First-principles data

| crystal | case | method | remark | result |
|---|---|---|---|---|
| Pt atom occupying an Ru site in amorphous Ru72B28 | arithmetic mean over sites | r2SCAN meta-GGA | not checked against measurements; a learned potential made the glass; some hops differ from the host atom's; sites were chosen for an easy hop of the host's atom | dopant–vacancy pair binding energy, adjacent Ru vacancy, positive if attractive 0.34 eV |
| Au atom occupying an Ru site in amorphous Ru50Zr50 | arithmetic mean over sites | RPBE on r2SCAN geometries | not checked against measurements; a learned potential made the glass; sites were chosen for an easy hop of the host's atom | dopant–vacancy pair binding energy, adjacent Ru vacancy, positive if attractive 0.09 eV; migration energy for exchange with a neighbouring Ru vacancy 0.74 eV |
| W atom occupying an Ru site in amorphous Ru50Ta50 | arithmetic mean over sites | RPBE on r2SCAN geometries | not checked against measurements; a learned potential made the glass; only 1 site gave a value; sites were chosen for an easy hop of the host's atom | dopant–vacancy pair binding energy, adjacent Ru vacancy, positive if attractive -0.14 eV |